In the lab, undoped MgTe (β, wurtzite, P63mc) shows a band gap of 3.49 eV (direct). According to HSE06, a P_Mg center in wurtzite magnesium telluride [P63mc] (1 out of 24) has a computed widest gap near the Fermi level of 1.479 eV, a computed gap between filled and empty levels of 1.479 eV, a net spin moment of the cell of 1 μB and a largest spin moment on one atom of 0.313 μB. At the LDA level, orthorhombic ordered In0.25Al0.75N [Amm2] shows a computed widest gap near the Fermi level of 1.984 eV and a computed gap between filled and empty levels of 1.984 eV.